We ran r2SCAN+rVV10 on Rb2MnBr4 in I4/mmm (remark: not the ground state) and found that its maximum local spin moment is 4.625 μB.

We ran r2SCAN meta-GGA on Sc2InN in R-3m (remark: without LO-TO splitting) and found that its ω$_{max}$(Γ) is 457 1/cm.

When ordered AlP$_{0.5}$As$_{0.25}$Sb$_{0.25}$ in Pmm2 (at 2 GPa) is calculated with r2SCAN meta-GGA, the maximum first-shell As–neighbour separation r$_{max}$ is 2.440 Å and the (V − V$_{0}$)/V$_{0}$ is -2.455 %.

We ran GGA-PBEsol on ordered YAl$_{0.5}$In$_{0.5}$O$_{3}$ in Cm (-1% biaxial strain in the (100) plane) and found that its strain energy E$_{s}$ is 2.184 meV/atom and its half-trace of the in-plane stress tensor (compression negative) is -2.784 GPa.